First-principles data

Crystal & Case & Method & Remark & dTS(C-O), breaking bond [Å] & Absolute value of the transition-state imaginary frequency, frozen slab [cm-1] & net Bader charge on the adsorbate in the activated complex [e] & Zero-point energy correction to the forward activation energy [eV] \\
\hline
CHCCHCCHO* → CHCCHCCH* + O* on Rh(100) & - & rev-vdW-DF2 & - & 2.07 & 345 & -1.12 & -0.07 \\
the reaction CH3OH* → CH3* + OH* on Ru(10-15) precovered with 5.9 C2H5 per nm² & 1.35 nm² cell & rev-vdW-DF2 & the layer has a lower arrangement that the search missed; the search may have missed a lower arrangement of the layer & 1.95 & 584 & -0.30 & -0.12 \\